{"compound": "Zr4Ru5Sn", "space_group": "P4/mmm, tetragonal", "method": "r2SCAN", "electron occupation of the 4d subshell per zirconium atom": 2.9, "zirconium 4d band centre (filled states only, Fermi level at zero) [eV]": -3.00, "electron occupation of the 4d subshell per ruthenium atom": 7.4, "ruthenium 4d band centre (filled states only, Fermi level at zero) [eV]": -2.77, "electron occupation of the 5s subshell per tin atom": 1.2, "tin 5s band centre (filled states only, Fermi level at zero) [eV]": -9.01}
{"compound": "ordered Hf0.75Ti0.25Bi", "space_group": "Pmmn, orthorhombic", "method": "r²SCAN+rVV10", "electron occupation of the 5d subshell per hafnium atom": 3.1, "hafnium 5d band centre (filled states only, Fermi level at zero) [eV]": -1.57, "electron occupation of the 3d subshell per titanium atom": 2.9, "titanium 3d band centre (filled states only, Fermi level at zero) [eV]": -0.96, "electron occupation of the 6s subshell per bismuth atom": 1.7, "bismuth 6s band centre (filled states only, Fermi level at zero) [eV]": -10.68}
{"compound": "Sr2Mn3As2O2", "space_group": "I4/mmm, tetragonal", "method": "r2SCAN", "electron occupation of the 2p subshell per oxygen atom": 5.3, "oxygen 2p band centre (filled states only, Fermi level at zero) [eV]": -4.84}
{"compound": "C16H16N2O4Se", "space_group": "C2/c", "method": "r²SCAN+rVV10", "electron occupation of the 2p subshell per carbon atom": 2.7, "occupied C 2p band centre relative to the VBM [eV]": -5.54, "electron occupation of the 1s subshell per hydrogen atom": 0.7, "occupied H 1s band centre relative to the VBM [eV]": -6.48, "electron occupation of the 2p subshell per oxygen atom": 4.7, "occupied O 2p band centre relative to the VBM [eV]": -4.14}
{"compound": "TiRhIn", "space_group": "P4/mmm", "method": "r2SCAN", "electron occupation of the 3d subshell per titanium atom": 2.8, "titanium 3d band centre (filled states only, Fermi level at zero) [eV]": -2.12, "electron occupation of the 4d subshell per rhodium atom": 8.4, "rhodium 4d band centre (filled states only, Fermi level at zero) [eV]": -3.17, "electron occupation of the 5s subshell per indium atom": 1.0, "indium 5s band centre (filled states only, Fermi level at zero) [eV]": -6.60}
{"compound": "Ba5Ga3Al2Sn", "space_group": "P-6m2, hexagonal", "method": "r2SCAN", "electron occupation of the 5p subshell per barium atom": 6.0, "barium 5p band centre (filled states only, Fermi level at zero) [eV]": -14.47, "electron occupation of the 4s subshell per gallium atom": 1.1, "gallium 4s band centre (filled states only, Fermi level at zero) [eV]": -6.61, "electron occupation of the 4p subshell per gallium atom": 2.7, "gallium 4p band centre (filled states only, Fermi level at zero) [eV]": -2.76}
{"compound": "AgAlSe2", "space_group": "P-4m2, tetragonal", "method": "r²SCAN+rVV10", "electron occupation of the 4d subshell per silver atom": 9.9, "occupied Ag 4d band centre relative to the VBM [eV]": -3.30, "electron occupation of the 3p subshell per aluminum atom": 1.6, "electron occupation of the 4p subshell per selenium atom": 4.7, "occupied Se 4p band centre relative to the VBM [eV]": -3.13}
{"compound": "YPdSn3", "space_group": "I4mm, tetragonal", "method": "r2SCAN", "electron occupation of the 5p subshell per tin atom": 2.7, "tin 5p band centre (filled states only, Fermi level at zero) [eV]": -3.52}